DFT results

Q: What does HSE06 give for T′-Nd2CuO4 in I4/mmm (remark: the highest polar mode's)?
A: The ω_TO(Γ) is 521 cm^-1.